DFT results

RPBE on r²SCAN geometries run on TiC (titanium carbide) (space group Fm-3m), Ir dissolved, chemical potentials bounded by the elemental phases or spontaneous vacancy formation, competing compounds not considered (remark: not checked against measurements) finished: equilibrium activation energy of diffusion as an interstitial, from its most stable site (Ti-rich) = 6.54 eV, equilibrium activation energy of diffusion as an interstitial, from its most stable site (C-rich) = 7.05 eV
B3LYP-D4/C-PCM run on third transition state in the aqueous cleavage of the Si-O bond of Si-OH at a corner of the cube Si8O12, whose other corners bear H (a cluster model of SiO2) by water, 3 further explicit waters, in pure water, associative path; at this point: 2 H transfers finished: Si-O distance (bond to the leaving group) = 1.785 Å, magnitude of the imaginary frequency = 687 cm-1